Calculated properties

formula, symmetry, method, computed energy gap [eV]
Sr2ScBiO6, P21/c, GGA-PBEsol, 2.13